Simulation summary

r²SCAN gives a (0001)-oriented Hg3Sr surface [P6_3/mmc] (10.2 Å film) a work function of 3.57 eV.

r²SCAN gives Ag7Ca3Zn2 [R-3m] a density of states within about 0.4 eV of the Fermi level of 0.450 states/eV per atom.

r²SCAN+D3(BJ) predicts that P at the O position in O2PdRa [Cmcm] (1 in 16) has a net spin moment of the cell of 1 μB and a largest spin moment on one atom of 0.363 μB.

r²SCAN predicts that a neutral Pd-on-Ca antisite in Ca2Pt3PdSi4 [C222] (30-atom cell, from the pure elements) (remark: doubtful) has a formation energy of 2.78 eV.

MACE-MPA-0 (machine-learned potential) predicts that a (11-20)-oriented CoCu2Ni surface [P3m1] (3.7 Å film) has a surface energy of 1.96 J/m².

PET-OMat-S (machine-learned potential) predicts that a neutral Zr monovacancy (site 1 of 3) in HfN5NbZr3 [R3m] (30-atom cell, from the pure elements) has a formation energy of 2.21 eV.

PBEsol predicts that C5CrTaTi3 [R3m] has a lattice constant a of 3.046 Å and a lattice constant c of 36.63 Å.

r²SCAN predicts that the (100) surface of Sn2HgBi2 [P-1] (13.2 Å film) has a work function of 4.22 eV.

PBEsol predicts that a (101) film of BiLu2O2 (about 7 Å thick (on the ordered crystal's own axes), with Y for the outermost Lu) (remark: doubtful) has a work function of 2.63 eV.

HSE06+BSE predicts that Ruddlesden-Popper Ba2O4Sn [I4/mmm] has a refractive index at 589 nm with excitons of 2.128.

PBEsol predicts that a neutral Al vacancy in In2AlN2As [Imm2] (30-atom cell) has a density of states within about 0.4 eV of the Fermi level of 0.114 states/eV per atom.

PBEsol predicts that a (10-10)-oriented Al6CoGe2 surface [P-62m] (17.2 Å film) has a computed band gap of 0.00 eV.